Computed values

[HSE06 on r²SCAN geometries] amorphous In-Ga oxide (In:Ga = 1:2), O atom (bonded to 2 In and 1 Ga; to 1 In and 2 Ga without the defect; 2.71 Å from the defect) at interstitial H (charge -1; as a hydroxyl; nearest metals Ga at 2.3 Å, Ga at 2.5 Å, Ga at 2.5 Å, Ga at 2.6 Å and In at 3.0 Å) (remark: such values missed their lab check; a learned potential made the glass; metals trap two of the electrons, and in HSE06 such forms are almost never as stable as charge +1; includes a lasting rearrangement of the glass): quadrupole coupling C_Q of ¹⁷O = 5.30 MHz
[HSE06 on r²SCAN geometries] amorphous In-Ga oxide (In:Ga = 1:5), O atom (neighbours Ga at 1.80 Å (which has 4 O), Ga at 1.82 Å (3 O); 2.64 Å from the defect) at an O vacancy (charge 0; the missing O was bonded to 1 In and 2 Ga; nearest metals Ga at 1.3 Å, Ga at 1.8 Å, In at 2.4 Å, Ga at 3.3 Å and Ga at 3.6 Å) (remark: such values missed their lab check; a learned potential made the glass; the sign means little, as η is near 1): quadrupole coupling C_Q of ¹⁷O = -4.08 MHz, field-gradient asymmetry η = 0.99
[r2SCAN meta-GGA] a-In-Zn-O (cation ratio In:Zn = 1:2), O atom (bonded to 2 In and 2 Zn; to 2 In and 1 Zn without the defect; 2.81 Å from the defect) at interstitial H (charge -1; as H on metal; nearest metals In at 1.9 Å, In at 2.0 Å, Zn at 2.8 Å, In at 2.9 Å and Zn at 3.1 Å) (remark: such values missed their lab check; a learned potential made the glass; usually not the lowest form at this charge): quadrupole coupling C_Q of ¹⁷O = -1.12 MHz, field-gradient asymmetry η = 0.22
[LAK on r²SCAN geometries] amorphous In-Ga-Zn oxide (In:Ga:Zn = 3:2:1), O atom (bonded to 1 In and 2 Ga; 3.05 Å from the defect) at an O vacancy (charge +2; the missing O was bonded to 2 In, 1 Ga and 1 Zn; nearest metals In at 2.5 Å, Zn at 2.5 Å, In at 2.6 Å, Ga at 3.1 Å and Ga at 3.1 Å) (remark: such values missed their lab check; a learned potential made the glass): quadrupole coupling C_Q of ¹⁷O = 4.83 MHz